| crystal | symmetry | functional | result |
|---|---|---|---|
| Ag2CuIn | P3m1 | DFT (PBEsol) | ΔHf 0.11 eV per atom |
| Hf7ZrC2N2 | Pmm2 | r2SCAN meta-GGA | electronic density of states near the Fermi level (within about 0.4 eV) 0.443 states/eV per atom |